Formula  Space group  System  experiment  Method  Result
InGa5P6  P3m1, #156  germanium substitutional on gallium (site 3 of 5), 1/15 substitution  -  r²SCAN  cell length a 3.902 Å; c-axis length 19.32 Å; average bond length at the dopant site (4 nearest neighbors) 2.416 Å; atomic volume change ΔΩ/Ω0 0.488 %
SiO2  P6322, #182  silver substitutional on silicon, 1/12 substitution  -  PBEsol  cell length a 5.072 Å; c-axis length 8.792 Å; atomic volume change ΔΩ/Ω0 1.982 %
Hf2Ti2C3N  R-3m  P substituting for C (next to 6 Hf), 8.33% P  -  PBEsol  cell length a 3.171 Å; c-axis length 30.97 Å; average bond length at the dopant site (6 nearest neighbors) 2.404 Å; atomic volume change ΔΩ/Ω0 2.829 %
VPtSi  F-43m, #216  -  -  PBEsol  cell length a 5.759 Å
Sn4S5TeSe2  Cm, #8  bismuth substitutional on sulfur (site 4 of 4), 1/10 substitution  -  r²SCAN  cell length a 13.55 Å; b-axis length 7.732 Å; c-axis length 7.799 Å; average bond length at the dopant site (3 nearest neighbors) 2.884 Å; atomic volume change ΔΩ/Ω0 5.812 %
TiTaVSi6  P2  -  -  r²SCAN  cell length a 4.666 Å; b-axis length 6.474 Å; c-axis length 4.688 Å; mass per unit volume 6.049 g/cm3; mean nearest-neighbour distance 2.513 Å; average distance from V to its 10 nearest neighbors 2.631 Å
Pb2SeTe  R-3m  As substituting for Se, 1 in 7  -  PBEsol  cell length a 4.415 Å; c-axis length 21.79 Å; average bond length at the dopant site (6 nearest neighbors) 2.970 Å; atomic volume change ΔΩ/Ω0 -1.189 %
LaYO3  P2/m, #10  -  -  PBEsol  cell length a 5.928 Å; b-axis length 3.793 Å; c-axis length 6.526 Å; mass per unit volume 6.242 g/cm3; mean nearest-neighbour distance 2.298 Å; lattice angle β of the conventional cell 90.65 degrees
SiGe  Iba2, #45  tin substitutional on germanium, 1/16 substitution  -  PBE  cell length a 6.875 Å; b-axis length 6.877 Å; c-axis length 6.877 Å; average bond length at the dopant site (4 nearest neighbors) 2.629 Å; atomic volume change ΔΩ/Ω0 1.492 %
HfS3  P21/m, #11  iodine substitutional on sulfur (site 1 of 3), biaxial ε∥ = +1.5% on (001), 4.17% I  -  PBE+D3(BJ)  cell length a 5.121 Å; b-axis length 3.626 Å; c-axis length 8.913 Å; mean nearest-neighbor distance dNN of the dopant site 2.725 Å; atomic volume change ΔΩ/Ω0 1.086 %
GaAs  I-4m2, #119  tin substitutional on arsenic, biaxial ε∥ = -3% on (001), doping level 1/16  -  PBEsol  cell length a 3.883 Å; c-axis length 5.933 Å; average bond length at the dopant site (4 nearest neighbors) 2.534 Å; atomic volume change ΔΩ/Ω0 1.020 %
HfN  I4/mmm, #139  biaxially strained by -1% in the (001) plane  -  PBEsol  cell length a 3.143 Å; c-axis length 4.505 Å
CdGa2  P-3m1, #164  aluminum substitutional on gallium, 1/18 substitution  -  PBE  cell length a 3.174 Å; c-axis length 6.982 Å; average bond length at the dopant site (12 nearest neighbors) 2.999 Å; atomic volume change ΔΩ/Ω0 -0.175 %
Cd2HgSeTe2  P3m1, #156  silver substitutional on cadmium (next to 1 Se and 3 Te), 1/8 substitution  -  r²SCAN  cell length a 4.525 Å; c-axis length 11.16 Å; average bond length at the dopant site (4 nearest neighbors) 2.716 Å; atomic volume change ΔΩ/Ω0 -1.168 %
Cu2Sb  P4/nmm, #129  -  a = 4 Å (tP6)  r²SCAN  cell length a 4.000 Å; c-axis length 6.061 Å
CsCl-type LaHg  Pm-3m  -  a = 3.837 Å (B2 type, X-ray diffraction)  PBE  cell length a 3.916 Å; mass per unit volume 9.385 g/cm3; mean nearest-neighbour distance 3.392 Å; average distance from Hg to its 8 nearest neighbors 3.392 Å